## HfMn2 in No. 194
DFT (r2SCAN) results
ε_2 at 0.5 eV excluding the intraband (Drude) term: 40
ε_2 at 0.75 eV excluding the intraband (Drude) term: 41
ε_2 at 1 eV excluding the intraband (Drude) term: 41
ε_2 at 1.25 eV excluding the intraband (Drude) term: 38
ε_2 at 1.5 eV excluding the intraband (Drude) term: 33
ε_2 at 2 eV excluding the intraband (Drude) term: 25

## C5H5BO4 in No. 14
r²SCAN+rVV10 results
n(C 2p) per atom summed over filled states: 2.7
occupied C 2p band center relative to the valence band maximum: -5.20 eV
n(H 1s) per atom summed over filled states: 0.6
occupied H 1s band center relative to the valence band maximum: -7.02 eV
n(B 2p) per atom summed over filled states: 1.3
occupied B 2p band center relative to the valence band maximum: -5.66 eV

## Ti7In3 in No. 12
DFT (r2SCAN) results
net spin moment: 0.00 μB per atom

## VPd14Al in No. 123
DFT (r2SCAN) results
theoretical band-gap energy: 0.00 eV

## Y6Te3Se2S in No. 12
r²SCAN+rVV10 results
ε_2 at 0.5 eV excluding the intraband (Drude) term: 43
ε_2 at 0.75 eV excluding the intraband (Drude) term: 22
ε_2 at 1 eV excluding the intraband (Drude) term: 24
ε_2 at 1.25 eV excluding the intraband (Drude) term: 17
ε_2 at 1.5 eV excluding the intraband (Drude) term: 15
ε_2 at 2 eV excluding the intraband (Drude) term: 9.3

## YSbO4 in No. 14
DFT (r2SCAN) results
energy offset between the first and second valence bands: 0.00 eV

## Pd2Bi in No. 36
DFT (r2SCAN) results
reflectance at a wavelength of 450 nm: 53 %
reflectance at a wavelength of 550 nm: 58 %
reflectance at a wavelength of 633 nm: 61 %
reflectance at a wavelength of 650 nm: 61 %

## C32H36N2O4S2 in No. 2
r²SCAN + spin-orbit coupling results
spin-orbit-induced spin splitting in the valence band: 0.00 meV
linear spin-splitting coefficient for holes: 0.00 eV Å
conduction-band spin splitting: 0.00 meV
spin-splitting strength α in the conduction band: 0.00 eV Å

## Na2In2IrO6 in No. 12
DFT (r2SCAN) results
principal component of the electric field gradient at the sodium site: -0.77 ×10²¹ V/m²
η of the EFG at Na: 0.42
Na NQCC (absolute value): 1.93 MHz
highest NQR transition frequency for Na: 0.991 MHz
principal component of the electric field gradient at the indium site: 9.52 ×10²¹ V/m²
η of the EFG at In: 0.09

## rhombohedral cadmium metastannate
r²SCAN shifted to the HSE06 gap results
long-wavelength limit of the optical refractive index n_∞: 1.99
ε_∞: 3.97
refractive index n (λ = 589 nm): 2.05
optical birefringence (λ → ∞): 0.031
birefringence at 589 nm: 0.028
Abbe's number: 21

## NaLi2CeSb2 in P-3m1
DFT (r2SCAN) results
Li NQCC (absolute value): 0.040 MHz
highest NQR transition frequency for Li: 0.020 MHz
principal component of the electric field gradient at the antimony site: 2.10 ×10²¹ V/m²
η of the EFG at Sb: 0.01
Sb NQCC (absolute value): 27.6 MHz
highest NQR transition frequency for Sb: 8.28 MHz

## NpZn3As3 in No. 148
DFT (r2SCAN) results
electron density-of-states effective mass: 0.86 mₑ
N_C (300 K): 2e+19 per cm³
energy of the next same-spin conduction band above the lowest conduction band: 0.18 eV
energy of the opposite-spin conduction band minimum above the CBM: 0.21 eV
hole mass: 0.36 mₑ
valence-band density-of-states effective mass: 0.49 mₑ